Simulation summary

Within r2SCAN+rVV10, Sn7SBr12 in R-3 is found to have a formation energy from the elements of -0.73 eV atom⁻¹.
Within r2SCAN+U+rVV10, monoclinic RbTl2CrCl6 in P21/c is found to have a formation energy from the elements of -1.49 eV atom⁻¹.
orthorhombic CaZnGe in Pnma was studied in r2SCAN, where its formation energy from the elements equals -0.59 eV atom⁻¹.
Within r2SCAN+rVV10, orthorhombic Sr3Ga2P4 in Pnnm is found to have a formation energy from the elements of -1.03 eV atom⁻¹.
Within r2SCAN+rVV10, monoclinic C15H16N2O in Cc is found to have a formation energy from the elements of -0.13 eV atom⁻¹.
triclinic C10H12N2O8S2 in P-1 was studied in r2SCAN+rVV10, where its formation energy from the elements equals -0.43 eV atom⁻¹.
Within r2SCAN+U, Ba2TiO3F in P4/nmm is found to have a formation energy from the elements of -3.34 eV atom⁻¹.
Within r2SCAN+U, FeGa2GeO6 in C2/c is found to have a formation energy from the elements of -1.95 eV atom⁻¹.